Calculated properties

VSr2O3 (C2/m); GGA-PBEsol; Debye temperature (elastic): 508.2 K